Calculated properties

Formula & Symmetry & System & Theory & Remark & Result \\
\hline
clean Cu(111) surface & - & reaction HfCp(NMe2)3 → C11H22HfN3* + H* (by C-H scission; HfCp(NMe2)3 = (cyclopentadienyl)tris(dimethylamido)hafnium) at a full inhibitor layer of methanethiol (bound by MeSH → CH3S* + ½ H2; 6.1 per nm²), less one molecule per cell,, 1.48 nm² slab cell, gas phase at 10 Pa & transition-state theory on optB88-vdW//r2SCAN+rVV10 & not checked against measurements; an unconfirmed saddle; the inhibitors move aside, over an unknown barrier; with estimated vibrations & k_B T² d ln k/dT for the reaction from the adsorbed state at 250 °C 0.89 eV; lg(k/s⁻¹) for the reaction starting from the adsorbed state, 250 °C 4.2; lg of the reactive collision probability at the surface at 250 °C -5.7 \\
fluorinated α-Al2O3(0001) with 15.3 F/nm² & - & reaction Al* + 3 F* + CH4(g) → Al vacancy + AlF2(CH3)(g) + HF(g) at a top Al atom (originally bonded to 3 O and 3 F), 1.37 nm² slab cell & RPBE//r2SCAN+rVV10 & r2SCAN+rVV10 missed its lab check on which materials etch & energy of the overall reaction per atom removed 4.08 eV \\
alpha-quartz SiO2 & - & N_i, charge -1, atom: N with 1 O at 1.46 Å and 2 Si at 1.70 Å, part of the defect & HSE06 ΔSCF on r2SCAN geometries & such values missed their lab check & N 1s core-level binding energy shift relative to substitutional N on the O site in charge state -1 3.55 eV \\
Ti & P63/mmc & vacancy-mediated migration of Mo, Ti-site substitutional–vacancy pair, vacancy also on the Ti site & optB86b-vdW on r2SCAN geometries & not checked against measurements & impurity–vacancy binding energy (positive if attractive) 0.13 eV \\
clean Mo(110) surface & - & reaction AlEt3 → AlEt2* + Et* (AlEt3 = triethylaluminium) at a full inhibitor layer of aniline (bound by aniline → C6H6N* + ½ H2; 2.6 per nm²), less one molecule per cell,, 1.54 nm² slab cell, gas phase at 10 Pa & transition-state theory on optB88-vdW//r2SCAN+rVV10 & not checked against measurements; an unconfirmed saddle; with estimated vibrations & k_B T² d ln k/dT for the reaction from the adsorbed state at 250 °C 0.45 eV; lg(k/s⁻¹) for the reaction starting from the adsorbed state, 250 °C 8.7; log10 of the back-reaction rate constant in s⁻¹ at 250 °C 10.0; log10(r_fwd / s⁻¹) per site at 250 °C, reverse reaction neglected 4.3 \\
H-terminated GaN(0001) apart from the reaction site & - & reaction C2H5* → H* + C2H4(g) (β-hydride elimination; the group's β H atom goes to a surface Ga atom that is two bonds from its site) at two neighbouring top atoms (Ga-C2H5 and Ga-H), 0.75 ML H coverage, 1.05 nm² surface cell & r2SCAN+rVV10 & not checked against measurements & E_a 1.03 eV; energy barrier of the reverse surface reaction, from adsorbed products 0.11 eV; overall energy barrier including desorption (largest rise from any state to a later one) 1.75 eV \\
amorphous Ga-Zn-O with Ga:Zn = 1:2 & - & Ga atom (bonded to 4 O and 1 H; to 5 O without the defect; 1.85 Å from the defect) at an O vacancy holding two H (charge +2; as one H on metal and a hydroxyl; the missing O was bonded to 1 Ga and 3 Zn; nearest metals Ga at 1.9 Å, Zn at 1.9 Å, Zn at 2.1 Å, Zn at 2.8 Å and Zn at 3.3 Å) & r²SCAN & such values missed their lab check; a learned potential made the glass & ⁷¹Ga quadrupole coupling C_Q (eQV_zz/h) 14.3 MHz; electric field gradient asymmetry parameter 0.37 \\
Hf2P & Pnnm & - & rev-vdW-DF2 & - & volume 18 Å3/atom \\
COOH* dissociation into CO* and OH* on the Ni/Si-terminated NiSi(111) surface & - & - & harmonic transition-state theory on rev-vdW-DF2 & this method missed its lab check on barriers & 200 °C forward rate constant, log10(k/s⁻¹) 7.7; 300 °C forward rate constant, log10(k/s⁻¹) 8.7; 400 °C forward rate constant, log10(k/s⁻¹) 9.5; log₁₀(k_−1/s⁻¹), reverse step, per site with θ = 1 for each reacting adsorbate, T = 300 °C 0.6 \\
Hf0.5Zr0.5O2:(La,P) in the polar Pca2₁ phase, on 6.25% and 6.25% of cation sites respectively & - & no applied stress, random alloy modelled by one Hf14Zr14La2P2O64 SQS, single-domain, axis convention: 1 the longest axis, 3 parallel to P on the fluorite-referenced branch & r2SCAN+rVV10 & not checked against measurements; the polar phase is strongly distorted; a more distorted form of the stress-free polar phase is lower; functionals disagree widely & thin-film piezoelectric coefficient d33,f along c, substrate-clamped -5.73 pm/V \\
amorphous HfO2 film surface with an areal OH density of 6.7/nm² & - & reaction O-H* + HfCp2Me2 → O-Hf(C5H5)2Me* + CH4 (HfCp2Me2 = bis(cyclopentadienyl)dimethylhafnium) at a full inhibitor layer of bis(dimethylamino)dimethylsilane (bound by SiMe2(NMe2)2 + H* → SiC4H12N* + C2H7N; 1.7 per nm²), 1.19 nm² slab cell, gas phase at 10 Pa & transition-state theory on rev-vdW-DF2//r2SCAN+rVV10 & not checked against measurements; one patch of a glass that a learned potential made; with estimated vibrations & k_B T² d ln k/dT for the reaction from the adsorbed state at 250 °C 2.08 eV; lg(k/s⁻¹) for the reaction starting from the adsorbed state, 250 °C -8.8; log10 of the back-reaction rate constant in s⁻¹ at 250 °C -7.8; lg of the reactive collision probability at the surface at 250 °C -22.6 \\
HfZrO4 & Pc & La on Hf's site next to interstitial H, polar orthorhombic phase, Hf and Zr in alternate (001) planes, charge 0, C1 symmetry & PBEsol at r2SCAN's lattice & - & H-O bond distance at the defect site 0.992 Å; d(H···O) from the defect H to the closest acceptor it faces 1.862 Å \\
breakup of the free negative ion WHF3⁻ into WF3⁻ and H fragments & - & - & ωB97M-V//ωB97X-D3(BJ) & not checked against measurements; a ground state's spin is unsure & dissociation energy (T = 0 K) 3.13 eV \\
reaction MoF6* + Si* → MoF5* + SiF* on Si-terminated hexagonal MoSi2(10-11) & - & - & rev-vdW-DF2 & this method missed its lab check; the surface itself rearranges; a lower path, on which other bonds change too, may exist; only an estimate, as no saddle converged; further bonds break past the saddle & ΔE‡ from the separately adsorbed reactants 1.23 eV \\
Si27C18O45H54 supercell representing low-k OSG (SiCOH) with 2 terminal methyls per 3 Si & - & one Xe atom, lowest-energy solute site in one amorphous cell, centred 3.21 Å from the nearest atom of the solute-free host, minimum solute–host separation r(Xe–H) = 3.30 Å & r2SCAN on r2SCAN+rVV10 geometries & not checked against measurements; the glass is a bond-switching model & ΔE_sol (free gas → dissolved state, negative if exothermic) -0.06 eV \\
water attack on cluster-modeled GaN (Ga(OH)2(H2O)-NH2) with Ga-N bond rupture in aqueous solution & - & hydrolytic cleavage in neat water with 3 additional explicit waters & ωB97M-V/C-PCM//B3LYP-D4 & this method missed its lab check; the metal has fewer neighbors than in many solids, so may react far more easily than its film; the metal may hold too few waters; ωB97M-V's barriers on metals are below measured ones & effective activation Gibbs energy at 25 °C (maximum rise above the lowest preceding minimum, reactants included) 39.5 kJ mol⁻¹; log10 of the pseudo-first-order Eyring rate constant per bond in s⁻¹ at 25 °C in pure water 5.9 \\